Computed values

CuBe<sub>2</sub>BS<sub>4</sub> (space group Pmn2<sub>1</sub>, No. 31); DFT (r2SCAN); static dielectric constant: 7.8
Sr4GeSiB4O14 (space group P1); DFT (r2SCAN); static dielectric constant: 8.8